Computed values

With rev-vdW-DF2, we obtain for Mo((CH3)3CN)2Cl2 adsorbed on Mo(110) precovered with 9.1 O per nm² (1.75 nm² cell) (remark: an adsorbed state may be short-lived; it may split as it lands) an internal Mo-Cl bond length of the adsorbate of 2.65 angstrom.